DFT results

Ce2Zn5Pb in Cmcm, #63 by r²SCAN => computed band gap with SOC 0.00 eV
DyPtAs in P63/mmc, #194 by r²SCAN (remark: 4f levels left out) => computed band gap with SOC 0.00 eV